{"compound": "dissociation of adsorbed BH into adsorbed B and H on W(110)", "method": "optB88-vdW//rev-vdW-DF2", "remark": "not checked against measurements", "reaction energy (each species adsorbed separately) [eV]": 0.07}
{"compound": "MoOCl4 + H → MoOCl3 + HCl reaction with all species adsorbed on Mo(110)", "method": "rev-vdW-DF2", "remark": "this method puts whole depositions too far uphill", "reaction energy (each species adsorbed separately) [eV]": 1.43}
{"compound": "surface reaction Al(CH3)2Cl(ads) + RuF5(ads) → Al(CH3)2ClF(ads) + RuF4(ads) on Al-terminated RuAl(100)", "method": "optB88-vdW//rev-vdW-DF2", "remark": "this method puts whole depositions too far uphill", "reaction energy (each species adsorbed separately) [eV]": -2.19}
{"compound": "formation of cyclo[C(C)CHCHCHCH]* and H* from cyclo[C(CH)CHCHCHCH]* on the Rh(111) facet", "method": "r²SCAN+rVV10//rev-vdW-DF2", "remark": "not checked against measurements; the slab's lower magnetic state isn't used", "reaction energy (each species adsorbed separately) [eV]": -0.13}
{"compound": "amorphous Si3N4 with 4.3 NH2 and 4.3 NH per nm²", "system": "reaction N-H* + Hf(NEtMe)4 → N-Hf(NEtMe)3* + HNEtMe (Hf(NEtMe)4 = tetrakis(ethylmethylamido)hafnium), 2.33 nm² cell", "method": "ωB97M-V//r²SCAN+rVV10", "remark": "not checked against measurements; its edge-sharing tetrahedra may be unusually reactive; one patch of a glass that a learned potential made; the slab has a lower form", "reaction energy (from the separated reactants to the adsorbed products) [eV]": -1.47, "reaction energy (from the separated reactants to the separated products) [eV]": -0.81, "reaction energy (from the separated reactants to the separated products, with the surface annealed) [eV]": -1.11, "desorption energy of the gaseous product [eV]": 0.66}
{"compound": "reaction Ru(dmbd)(CO)3* + O* → Ru(CO)3* + CH3C(CH2)C(CH2)(CH3)O* on Ru(10-11)", "system": "dmbd: 2,3-dimethylbutadiene", "method": "RPBE//rev-vdW-DF2", "remark": "this method puts whole depositions too far uphill; a ligand is bound by another atom than usual", "reaction energy (each species adsorbed separately) [eV]": 0.81}
{"compound": "the reaction Al(CH3)3* + ScCl3* → Al(CH3)3Cl* + ScCl2* on Al/Sc-terminated Al3Sc(111)", "method": "r²SCAN+rVV10//rev-vdW-DF2", "remark": "this method puts whole depositions too far uphill; an adsorbate has partly split", "reaction energy (each species adsorbed separately) [eV]": 1.12}
{"compound": "decomposition of adsorbed Rh(cyclo[CCHCHCHCH])(CO)2 to adsorbed Rh(CO)2 and adsorbed cyclo[CCHCHCHCH] on the Al/Rh termination of RhAl(110)", "method": "optB88-vdW//rev-vdW-DF2", "remark": "this method puts whole depositions too far uphill", "reaction energy (each species adsorbed separately) [eV]": 0.05}
{"compound": "splitting of Al(CH3)2Cl* into Al(CH3)Cl* + CH3* on the mixed aluminum/nickel-terminated NiAl(110) surface", "method": "rev-vdW-DF2", "remark": "this method puts whole depositions too far uphill", "reaction energy (each species adsorbed separately) [eV]": 0.03}
{"compound": "reaction Ti(CH3CH(CH3)O)4* + H* → Ti(CH3CH(CH3)O)3* + CH3CH(CH3)OH* on N/Ti-terminated TiN(100)", "method": "optB88-vdW//rev-vdW-DF2", "remark": "this method puts whole depositions too far uphill", "reaction energy (each species adsorbed separately) [eV]": 1.73}
{"compound": "densified SiO2 glass", "system": "reaction Si-O + HF → Si-F + H-O of one molecule with one Si-O bond, one site picked for a low-lying product, d(Si–O) = 1.64 Å, ∠Si–O–Si = 123°, attacked Si bound to 4 O, leaving O to 2 Si", "method": "r²SCAN+rVV10", "remark": "this method missed its lab check on reaction energies; the glass is a bond-switching model", "reaction energy (from the free gas and the empty glass, negative if favourable) [eV]": -1.23}
{"compound": "CoH(PF3)4* + H* -> Co(PF3)4* + H2* on Al/Co-terminated CoAl (110)", "method": "r²SCAN+rVV10//rev-vdW-DF2", "remark": "this method puts whole depositions too far uphill; the slab's lower magnetic state isn't used", "reaction energy (each species adsorbed separately) [eV]": -0.57}
{"compound": "dissociation of adsorbed Ir(C2H5)Cl2 into adsorbed Ir(C2H4)Cl2 and H on Ir(111)", "method": "optB88-vdW//rev-vdW-DF2", "remark": "this method puts whole depositions too far uphill", "reaction energy (each species adsorbed separately) [eV]": -0.29}
{"compound": "pristine monoclinic HfO2(001)", "system": "etch step ClF3(g) → ClF (near the surface, with no covalent bond to it) + F (on 1 Hf and 1 O) + F (on 2 Hf) (ClF3 breaking its Cl-F bond), surface unit cell of 1.06 nm²", "method": "rev-vdW-DF2//r²SCAN+rVV10", "remark": "not checked against measurements; the surface is metastable, as it has a lower form", "reaction energy (from the separated reactants to the product) [eV]": -2.01}
{"compound": "β-ZrF4 (100) surface", "system": "ligand transfer F* + BCl3 → Cl* + BFCl2, which hands Cl to a top Zr atom (originally bonded to 6 F; already with 2 Cl in place of as many F), surface unit cell of 1.54 nm²", "method": "HSE06-D3(BJ)//r²SCAN+rVV10", "remark": "not checked against measurements; other bonds change too", "reaction energy (from the separated reactants to the separated products) [eV]": -0.41}
{"compound": "CH3C(CH3)NC(CH3)(O)O(ads) → CH3C(CH3)N(ads) + CH3C(O)O(ads) on Cu(111)", "method": "optB88-vdW//rev-vdW-DF2", "remark": "not checked against measurements", "reaction energy (each species adsorbed separately) [eV]": -1.25}
{"compound": "fluorine loss from adsorbed SiF2I (SiF2I* → SiFI* + F*) on the Ni/Si-terminated NiSi(010) slab with bulk axes b < a < c", "method": "r²SCAN+rVV10//rev-vdW-DF2", "remark": "not checked against measurements", "reaction energy (each species adsorbed separately) [eV]": -0.77}
{"compound": "surface reaction TaCl5(ads) + AlI2(ads) → TaCl4(ads) + AlClI2(ads) on Al-terminated Al3Ta(110)", "method": "r²SCAN+rVV10//rev-vdW-DF2", "remark": "this method puts whole depositions too far uphill; the program warned about an electronic state", "reaction energy (each species adsorbed separately) [eV]": -1.33}
{"compound": "reaction of adsorbed RuF5 with adsorbed SiCl3 to form adsorbed RuF4 and SiCl3F on CsCl-type RuSi(110) with mixed Ru/Si termination", "method": "rev-vdW-DF2", "remark": "this method puts whole depositions too far uphill", "reaction energy (each species adsorbed separately) [eV]": -0.09}
{"compound": "decomposition CH2CHCH2* → CH2CHCH* + H* over Ni-terminated δ-Ni2Si(100), indexed with b < a < c", "method": "rev-vdW-DF2", "remark": "not checked against measurements", "reaction energy (each species adsorbed separately) [eV]": 0.63}
{"compound": "SiHF(ads) → SiF(ads) + H(ads) on Si-terminated CoSi2(111)", "method": "optB88-vdW//rev-vdW-DF2", "remark": "not checked against measurements", "reaction energy (each species adsorbed separately) [eV]": 0.04}
{"compound": "amorphous hydrogenated silicon carbide (a-SiC:H) containing 42 at.% hydrogen (Si40C44H60 model)", "system": "reaction Si-Si + HCl → Si-Cl + H-Si of one molecule with one Si-Si bond, at a representative 2.39 Å Si–Si bond, attacked Si coordinated by 1 H, 2 C and 1 Si, leaving Si by 2 C and 2 Si at 95°, 115° and 130° to the bond", "method": "r²SCAN on r²SCAN+rVV10 geometries", "remark": "the same calculation in r2SCAN+rVV10 missed its lab check on reaction energies; the glass is a bond-switching model", "reaction energy (from the free gas and the empty glass, negative if favourable) [eV]": 0.61}
{"compound": "the reaction cyclo[CH(SiH2)CHCHCHCH]* → cyclo[CH(SiH)CHCHCHCH]* + H* on Sc/Si-terminated ScSi(010) (axes c < a < b)", "method": "rev-vdW-DF2", "remark": "not checked against measurements; the program warned about an electronic state", "reaction energy (each species adsorbed separately) [eV]": 0.02}
{"compound": "step-and-terrace 4H-SiC(000-1) surface, H-covered, with a step height of one bilayer", "system": "reaction H(g) + H* → H2(g) (abstraction by a radical) at a surface Si atom at a step's edge, surface cell area 2.62 nm²", "method": "HSE06-D3(BJ)//r²SCAN+rVV10", "remark": "not checked against measurements", "reaction energy (from the separated reactants to the separated products) [eV]": -0.61}
{"compound": "the reaction SiH2F2* → SiH2F* + F* on Si-terminated NbSi2(10-12)", "method": "optB88-vdW//rev-vdW-DF2", "remark": "not checked against measurements", "reaction energy (each species adsorbed separately) [eV]": -0.03}
{"compound": "sp²-bonded a-BN", "system": "reaction B-N + NH3 → B-NH2 + H-N of one molecule with one B-N bond, site-averaged over 3 representative bonds", "method": "r²SCAN+rVV10", "remark": "this method missed its lab check on reaction energies; the glass is a bond-switching model; at some sites the attacked bond doesn't fully break", "reaction energy (from the free gas and the empty glass, negative if favourable) [eV]": 0.00}
{"compound": "C2 dissociation (C2* → 2 C*) on the Si termination of NiSi2(111)", "method": "RPBE//rev-vdW-DF2", "remark": "not checked against measurements", "reaction energy (each species adsorbed separately) [eV]": 1.64}
{"compound": "hydroxylated monoclinic ZrO2(-111), with 4.5 bridging OH per nm²", "system": "reaction OH* + CF3COOH → O2CCF3* + H2O (surface group's replacement), 1.33 nm² cell", "method": "RPBE//r²SCAN+rVV10", "remark": "not checked against measurements", "reaction energy (from the separated reactants to the separated products, at the best site found) [eV]": -0.86}
{"compound": "GaN(11-20) clean surface", "system": "reaction Sc (adatom) + Ga (top layer) → Sc (top layer) + Ga (adatom) (an adatom's exchange into the top layer), surface cell area 1.14 nm²", "method": "r²SCAN+rVV10", "remark": "not checked against measurements", "reaction energy [eV]": -1.85, "reaction energy (to the product, at the best site found) [eV]": -2.05}
{"compound": "reaction Ti(CH3)2Cl2* + H* → Ti(CH3)Cl2* + CH4* on Al-terminated γ-TiAl(110)", "method": "r²SCAN+rVV10//rev-vdW-DF2", "remark": "this method puts whole depositions too far uphill; the energy of spin polarization is rev-vdW-DF2's; the slab's lower magnetic state isn't used", "reaction energy (each species adsorbed separately) [eV]": 0.37}
{"compound": "amorphous H12Si108 (a-Si:H, 10 at.% H)", "system": "reaction Si-Si + HF → Si-F + H-Si of one molecule with one Si-Si bond, site-averaged over 2 representative bonds", "method": "r²SCAN on r²SCAN+rVV10 geometries", "remark": "the same calculation in r2SCAN+rVV10 missed its lab check on reaction energies; a learned potential made the glass; some cells of the glass have a lower form; many such bonds gave no path", "reaction energy (from the free gas and the empty glass, negative if favourable) [eV]": -0.03}
{"compound": "surface reaction Al(CH3CH(CH2)CH3)3F(ads) → Al(CH3CH(CH2)CH3)3(ads) + F(ads) on IrAl(110) with mixed Al/Ir termination", "method": "optB88-vdW//rev-vdW-DF2", "remark": "this method puts whole depositions too far uphill; a bond is so stretched that an adsorbate may be little more than its pieces", "reaction energy (each species adsorbed separately) [eV]": 0.72}